First-principles data

## atomically smooth, adsorbate-free Al-terminated Al<sub>8</sub>Mo<sub>3</sub>(100) in the C2/m structure, cut with its top layer 0.37 Å above the next (Al) layer, termination variant 1, primitive surface cell, cell with β = 101°
DFT-r2SCAN results
top interlayer relaxation Δd<sub>12</sub> (negative = contraction): -57.3 %

## L12 Al3Li(111) with a flat, clean surface, p(1×1) cell
DFT-r2SCAN results
top interlayer relaxation Δd<sub>12</sub> (negative = contraction): 1.1 %

## Si-terminated C49 ZrSi<sub>2</sub>(110) with a flat, clean surface, slab cut with (Si) as the second layer, 0.37 Å beneath the top one, primitive surface mesh
DFT-r2SCAN results
top interlayer relaxation Δd<sub>12</sub> (negative = contraction): -12.7 %

## clean, atomically flat fcc Cu(100), simulation cell covering 102 Å² of surface
DFT-r2SCAN results
top interlayer relaxation Δd<sub>12</sub> (negative = contraction): -3.2 %

## clean, atomically flat CsCl-type RuAl(211) surface, p(1×1) cell
DFT-r2SCAN results
top interlayer relaxation Δd<sub>12</sub> (negative = contraction): -11.6 %

## Si-terminated MnP-type RhSi(001) with a flat, clean surface, cut with its top layer 0.73 Å above the next (Si) layer, primitive surface cell
DFT-r2SCAN results
top interlayer relaxation Δd<sub>12</sub> (negative = contraction): -3.3 %

## clean, flat bcc Mo(321) surface, p(1×1) cell
DFT-r2SCAN results
top interlayer relaxation Δd<sub>12</sub> (negative = contraction): -11.8 %

## Al-terminated D022 Al3Hf(001) with a flat, clean surface, p(1×1) cell
DFT-r2SCAN results
top interlayer relaxation Δd<sub>12</sub> (negative = contraction): -3.7 %

## clean, atomically flat fcc Ir(100), simulation cell covering 118 Å² of surface
DFT-r2SCAN results
top interlayer relaxation Δd<sub>12</sub> (negative = contraction): -6.1 %

## atomically smooth, adsorbate-free Cu-terminated CuAl(001) in the C2/m structure, cut with its top layer 1.33 Å above the next (Al/Cu) layer, primitive surface cell, cell with β = 125°
DFT-r2SCAN results
top interlayer relaxation Δd<sub>12</sub> (negative = contraction): -15.1 %

## clean, atomically flat fcc Al(111), p(1×1) cell
DFT-r2SCAN results
top interlayer relaxation Δd<sub>12</sub> (negative = contraction): 0.9 %

## Al-terminated D513 Ni2Al3(0001) with a flat, clean surface, slab cut with (Al) as the second layer, 1.44 Å beneath the top one, primitive surface mesh
DFT-r2SCAN results
top interlayer relaxation Δd<sub>12</sub> (negative = contraction): -2.0 %